Calculated properties

Q: What does HSE06 give for rhombohedral Zn₃HgBe₃S₇ (space group R3m)?
A: The calculated band gap is 2.5 eV.

Task: estimate the LDA result for trigonal Cd₃Mg₃Se₂Te₄ (space group P3m1) (remark: doubtful: it includes the strain energy of another functional's geometry).
Answer: formation enthalpy -0.7 eV atom⁻¹

Q: What does MACE-MPA-0 (machine-learned potential) give for cubic BiBaS₃ (space group Pm3̄m) (remark: without LO-TO splitting)?
A: The highest optical phonon frequency at Γ is 227 cm-1.

Q: What does PBEsol give for tetragonal Mo₇Ta (space group P4/mmm)?
A: The average volume per atom is 16 A^3/atom.

Q: What does r²SCAN give for tetragonal Fe₂MgB₂ (space group I4/mmm) (remark: not the ground state; doubtful)?
A: The GH is 83.82 GPa, the E_VRH is 217.7 GPa, the C11 is 239.8 GPa, the C12 is 200.2 GPa, the C13 is 96.65 GPa and the C33 is 356.3 GPa.

Task: estimate the TASK result for BaGe3O4 (space group P-62c) (on the lattice of BaSn3O4).
Answer: direction-averaged hole mass mh (harmonic mean) 1.175 mₑ

Task: estimate the MACE-MPA-0 (machine-learned potential) result for cubic Mg₆GeO₈ (space group Fm3̄m) (-0.8% (001) biaxial strain).
Answer: total energy per atom referenced to zero strain 1.053 meV atom⁻¹ and average of the two in-plane principal stresses (tension taken as positive) -2.105 GPa

Task: estimate the MACE-MPA-0 (machine-learned potential) result for monoclinic LuZn₂SbO₆ (space group C2/m).
Answer: wavenumber of the lowest-lying optical phonon at the Brillouin zone centre (negative if imaginary) -137.8 cm-1